Computed values

An O atom (bonded to 1 In and 2 Ga; 3.75 Å from the defect) at an O vacancy holding one H (charge -1; as H on metal; the missing O was bonded to 3 In and 1 Ga; nearest metals In at 1.6 Å, In at 1.8 Å, In at 2.2 Å, Zn at 3.5 Å and Ga at 3.6 Å) in amorphous-phase InGaZnO4 was studied in DFT-r2SCAN (remark: such values missed their lab check; a learned potential made the glass; metals trap two of the electrons, and in HSE06 such forms are almost never as stable as charge +1), where its quadrupole coupling C_Q of ¹⁷O equals 5.50 MHz and its field-gradient asymmetry η equals 0.08.
An O atom (bonded to 2 In and 2 Ga; 3.34 Å from the defect) at interstitial H (charge -1; as H on metal; nearest metals In at 1.9 Å, In at 2.0 Å, Zn at 2.8 Å, In at 2.9 Å and Ga at 3.2 Å) in amorphous oxide with a metal composition of In:Ga:Zn = 1:4:1 was studied in HSE06 on r2SCAN geometries (remark: such values missed their lab check; a learned potential made the glass; usually not the lowest form at this charge), where its quadrupole coupling C_Q of ¹⁷O equals -2.99 MHz.
Within HSE06 on r2SCAN geometries, an O atom (bonded to 3 In and 1 Zn; 3.13 Å from the defect) at an O vacancy holding two H (charge +2; as one H on metal and a hydroxyl; the missing O was bonded to 2 In and 1 Ga; nearest metals In at 2.1 Å, In at 2.4 Å, Ga at 2.4 Å, Ga at 3.2 Å and Zn at 3.5 Å) in amorphous In-Ga-Zn oxide (In:Ga:Zn = 3:1:2) (remark: such values missed their lab check; a learned potential made the glass) is found to have a quadrupole coupling C_Q of ¹⁷O of 3.81 MHz.
An O atom (bonded to 4 In; 2.78 Å from the defect) at an O vacancy holding one H (charge +1; as H on metal; the missing O was bonded to 1 In and 3 Zn; nearest metals Zn at 1.6 Å, Zn at 2.3 Å, In at 2.3 Å, Zn at 2.9 Å and Zn at 3.6 Å) in indium zinc oxide (amorphous, 1 In per 2 Zn) was studied in DFT-r2SCAN (remark: such values missed their lab check; a learned potential made the glass; includes a lasting rearrangement of the glass), where its quadrupole coupling C_Q of ¹⁷O equals 2.34 MHz and its field-gradient asymmetry η equals 0.69.